Computed values

formula	space group	functional	γ_surf [J m⁻²]
PbGe₂O₆ (10-11)	P321, No. 150	DFT-r2SCAN	1.25